corundum (aluminum(III) oxide), molybdenum replacing aluminum (Mo(Al)), neutral, 3 unpaired electrons; r²SCAN; Mo off-site displacement Δr 0.00 Å
cubic BAs (space group F-43m), Mo on B's site, charge +1, 2 unpaired electrons; r²SCAN; Mo off-site displacement Δr 0.00 Å
zinc-blende boron monophosphide, molybdenum replacing boron (Mo(B)), charge -1; r²SCAN; Mo off-site displacement Δr 0.00 Å